{"compound": "orthorhombic Cu2InGaO4", "space_group": "Pmma, No. 51", "system": "Sn-on-Ga substitution (Sn_Ga), 1 in 4", "method": "r2SCAN+rVV10", "theoretical widest band gap in the vicinity of the Fermi level [eV]": 0.357, "theoretical energy gap between occupied and unoccupied states [eV]": 0.000}
{"compound": "rutile MnF2", "system": "neutral vacancy on the F sublattice (V_F), 24-atom cell", "method": "AM05", "net spin magnetic moment per cell [Bohr magnetons]": 1, "highest spin magnetic moment among all atomic sites [Bohr magnetons]": 4.129}
{"compound": "orthorhombic PbSi2Ge3(010) surface", "space_group": "Imm2, No. 44", "system": "12.2 Å film", "method": "r2SCAN", "remark": "doubtful: it includes the strain energy of another functional's geometry", "surface energy per unit area [J m-2]": 1.13}
{"compound": "tetragonal CuO", "space_group": "P42/mmc, No. 131", "system": "Cl-on-O substitution (Cl_O), under +1% of biaxial strain in the (001) plane, 25% Cl", "method": "PBE", "DOS near EF (about ±0.4 eV) [states/eV per atom]": 0.617}
{"compound": "InSb(110) surface", "system": "11.7 Å film", "method": "LDA (VWN)", "theoretical bandgap energy [eV]": 0.40, "experiment": "bulk InSb (zincblende, F-43m): band gap 0.18 eV (298 K)"}
{"compound": "rhombohedral NaLiNb2O6", "space_group": "R3, No. 146", "system": "neutral vacancy on the Li sublattice (V_Li), 40-atom cell, from the pure elements", "method": "PBEsol", "ΔEf [eV]": 4.97}
{"compound": "monoclinic Ta4MoWC2N4", "space_group": "Cm, No. 8", "method": "SCAN", "DOS near EF (about ±0.4 eV) [states/eV per atom]": 0.107}
{"compound": "tetragonal HfSiO", "space_group": "P4/nmm, No. 129", "system": "N-on-O substitution (N_O), 1 in 8", "method": "PBEsol", "ΔE_sub [eV]": 1.51}